Computed values

compound & symmetry & case & functional & result \\
\hline
monoclinic Ga₃AlSe₂S₂ & Cm, monoclinic & - & HSE06+D3(BJ) & calculated band gap 2.0 eV \\
TaPt₅ & - & thin film exposing the (110) face, about 14 Å thick ({311} on the underlying cubic axes) & HISS & calculated band gap 0.0 eV \\
Ta4InSe4S4 & F-43m & (001) surface, 15.6 Å film & r2SCAN meta-GGA & surface energy γ 0.3 J m-2 \\
monoclinic Si₈CGe₇ & Cm, monoclinic & neutral interstitial O atom, 32-atom cell & HSE06 hybrid DFT & D(E) averaged from about 0.4 eV below to about 0.4 eV above EF 0.065 states/eV per atom \\
La2PdAgGe2 & P-6m2 & (11-20) surface, 6.6 Å film & HSE06 hybrid DFT & D(E) averaged from about 0.2 eV below to about 0.2 eV above EF 0.612 states/eV per atom \\
cubic Cd₃ZnSe₄ & P4̄3m, cubic & In-on-Zn substitution, 1 in 4 & HSE06 hybrid DFT & calculated widest band gap in the vicinity of the Fermi level 1.404 eV; calculated HOMO-LUMO energy gap ΔEHL 0.000 eV \\
In3GaAsSb3 & R3m & (11-20) surface, 8.9 Å film & HSE06 hybrid DFT & ionization potential (IP) 5.0 eV \\
CaIr2GaSi & P4/nmm & (100) surface, 8.2 Å film & DFT (PBEsol) & D(E) averaged from about 0.2 eV below to about 0.2 eV above EF 0.445 states/eV per atom \\
triclinic NiBiAsO₅ & P1̄, triclinic & neutral antisite Ni on the As sublattice, 32-atom cell & r2SCAN meta-GGA & average outward displacement of the defect's nearest neighbors 0.114 Å; largest displacement magnitude among host-lattice atoms 0.242 Å \\
tetragonal VPtGa & I4mm, tetragonal & (110) facet, 9.8 Å film & r2SCAN+SOC & D(E) averaged from about 0.2 eV below to about 0.2 eV above EF 0.682 states/eV per atom \\
monoclinic WMo₂Ge₃Si₃ & Cm, monoclinic & Nb-on-Mo substitution (next to 6 Ge and 4 Si), 1 in 6 & rev-vdW-DF2 & D(E) averaged from about 0.4 eV below to about 0.4 eV above EF 0.229 states/eV per atom \\
HgZn3S3Te & P3m1 & - & DFT (PBEsol) & GH 23.47 GPa; isotropic Young's modulus in the Voigt–Reuss–Hill (VRH) scheme 62.63 GPa; c11 92.10 GPa; c12 48.40 GPa; c13 41.66 GPa; c33 121.7 GPa \\